Computed values

crystal & space group & system & theory & frequency below which phonons contribute 50% of κ$_L$ [cm^-1] & frequency below which phonons contribute 90% of κ$_L$ [cm^-1] \\
\hline
BiCuNiS3 & P212121 & at 300 K & r2SCAN meta-GGA & 25 & 70 \\
Ba3Sc2O6 & I4/mmm & at 600 K & r2SCAN meta-GGA & 64 & 340 \\
Sr$_3$SiP$_4$ & Pnma, orthorhombic & absolute temperature 600 K & r2SCAN meta-GGA & 42 & 111 \\
In$_2$GeS & I-42d, tetragonal & absolute temperature 600 K & r²SCAN+rVV10 & 35 & 89 \\
Be2GeSiN4 & I-4 & at 600 K & r2SCAN meta-GGA & 141 & 452 \\
gold difluoride & Cmce, orthorhombic & absolute temperature 300 K & r²SCAN+rVV10 & 53 & 359 \\
TiMnSr$_3$O$_7$ & I4mm, tetragonal & absolute temperature 300 K & r²SCAN+U & 85 & 362 \\
MnInCr4S8 & F-43m & at 600 K & r2SCAN meta-GGA & 52 & 148 \\
Ag2Ga2TeS3 & C2 & at 300 K & r2SCAN meta-GGA & 32 & 122 \\
Sr2ZnBiAs & P21/m & at 300 K & r²SCAN+rVV10 & 30 & 81 \\
CoSbS & P213 & at 300 K & r2SCAN meta-GGA & 77 & 118 \\
SnPtS & Pca2$_1$, orthorhombic & absolute temperature 600 K & r2SCAN meta-GGA & 57 & 98 \\
GaSrLiN$_2$ & C2/m, monoclinic & absolute temperature 300 K & r2SCAN meta-GGA & 50 & 150 \\
Mn$_2$Na$_3$SbO$_6$ & C2/m, monoclinic & absolute temperature 300 K & r²SCAN+U & 70 & 197 \\
InMn$_2$AgTe$_4$ & I-42m, tetragonal & absolute temperature 300 K & r²SCAN+rVV10 & 22 & 62 \\
Si$_7$C & P-43m, cubic & absolute temperature 600 K & r2SCAN meta-GGA & 118 & 214 \\
CdP2O6 & C2/c & at 300 K & r2SCAN meta-GGA & 37 & 206 \\
monoclinic lanthanum oxyorthosilicate & - & absolute temperature 300 K & r2SCAN meta-GGA & 48 & 145 \\
Sr$_2$P$_2$Se$_6$ & P2$_1$/c, monoclinic & absolute temperature 300 K & r²SCAN+rVV10 & 30 & 82 \\
cobalt(II,III) oxide & Fd-3m, cubic & absolute temperature 600 K & r²SCAN+U & 100 & 276 \\
PbCl2-type ThS2 & Pnma & at 600 K & r2SCAN meta-GGA & 42 & 196 \\
Mg3ZnV8O16 & C2 & at 600 K & r²SCAN+U & 75 & 134 \\
LaAuO3 & Pbcm & at 300 K & r2SCAN meta-GGA & 46 & 119 \\
Ti$_2$CaO$_5$ & Pbam, orthorhombic & absolute temperature 600 K & r2SCAN meta-GGA & 84 & 370 \\
chalcopyrite CdSnAs2 & I-42d & at 300 K & r²SCAN+rVV10 & 29 & 76 \\
cobalt indate & Fd-3m, cubic & absolute temperature 300 K & r²SCAN+U & 48 & 130 \\
Mo2GaC MAX phase & P63/mmc & at 300 K & r2SCAN meta-GGA & 105 & 209 \\
chalcopyrite zinc germanium arsenide & - & absolute temperature 300 K & r2SCAN meta-GGA & 46 & 111 \\
InSb$_2$S$_4$Cl & C2/m, monoclinic & absolute temperature 300 K & r²SCAN+rVV10 & 34 & 104 \\
sodium oxide & Fm-3m, cubic & absolute temperature 300 K & r2SCAN meta-GGA & 121 & 229 \\
RuGaCa$_2$O$_6$ & P2$_1$/c, monoclinic & absolute temperature 300 K & r2SCAN meta-GGA & 89 & 207 \\
La$_2$GeI$_2$ & R-3m, rhombohedral & absolute temperature 300 K & r²SCAN+rVV10 & 38 & 113 \\